Calculations on thenardite (sodium sulfate) (Fddd, #70) with r2SCAN+D4 yield an effective mass of electrons of 0.52 m0.
With PBE, we obtain for cubic Li4NiF7 (F-43m, #216) (remark: doubtful) a total magnetic moment per atom of 0.08 μB per atom.
With PBE0@PBE, we obtain for trigonal ordered AlTe0.5Se0.25S0.25 (P3m1, #156) (biaxial ε∥ = -1.6%, (0001) plane) a computed Eg (direct) of 2.678 eV.
With SCAN, we obtain for Li3Cd (Fm-3m) a volume of 18.0 Å3/atom.
Calculations on Al3PAsSb (P3m1) (at 6 GPa) with PBE yield an a-axis lattice constant of 4.002 Å, a c of 9.859 Å, a density of 3.747 g/cm3, a mean NN distance of 2.409 Å, a shortest bond length from P to its first coordination sphere of 2.338 Å and a maximum first-shell bond length around phosphorus of 2.404 Å.
With PBE, we obtain for cubic PtHg2 (Fm-3m, #225) a computed energy band gap of 0.00 eV.
With rev-vdW-DF2, we obtain for trigonal ordered W0.5Mo0.5Te2 (P-3m1, #164) (biaxial ε∥ = +1.5%, (0001) plane) a volume of 26.0 Å3/atom.
Calculations on cubic PtAu4 (Im-3m, #229) with LDA yield a volume of 20.4 Å3/atom.